Computed values

strontium silver fluoride (SrAg2F4) (P4/nmm, #129); r²SCAN+rVV10; density ρ: 6.26 g/cm3; energy relative to the most stable decomposition products: 22 meV/atom; cohesive energy E_c: 4.16 eV/atom
magnesium palladium indium antimonide (MgPdInSb3) (P4/nmm, #129); r²SCAN+rVV10; formation energy per atom: -0.19 eV/atom